DFT results

YNiGe2 (Cmcm), (131) surface by r2SCAN (remark: on (131), next to Ni) → kinetic barrier to dissociation of surface-bound CH4 with the r2SCAN meta-GGA 1.22 eV, kinetic barrier to dissociative adsorption of CH4 gas with the r2SCAN meta-GGA 1.008 eV, ETS for CH4 dissociation in r2SCAN 1.01 eV
Nb2CP (P63/mmc), no spin by r2SCAN → theoretical energy gap 0.0 eV
Sc5Cu2Sb (No. 140) by PBEsol → cell volume per atom 20 A^3/atom
Pr17Dy6InO36 (No. 1) by r2SCAN (remark: 4f levels left out) → theoretical energy gap 4.0 eV
CaHf4N6 (Cmcm) by HSE06 → theoretical energy gap 1.5 eV
MgAg3Au2 (R32), (11-20) surface by r2SCAN → surface energy σ 1.0 J/m²
SrHgS2 (No. 166) by HSEsol → theoretical energy gap 3.2 eV
RuW7S16 (No. 38) by HSE06+D3 → heat of formation -0.8 eV per atom
Sc2SbTe(10-10) slab (No. 194) by r2SCAN+rVV10 → work function 3.9 eV
GeAs4Te7 (No. 164) by r2SCAN+rVV10 → net magnetic moment μ 0.0 Bohr magnetons per atom
SnGe2As3(20-1) slab (No. 12) by optB86b-vdW → valence band maximum below the vacuum level 4.9 eV
CdI2-type SiS2(0001) slab by r2SCAN+rVV10 → valence band maximum below the vacuum level 6.8 eV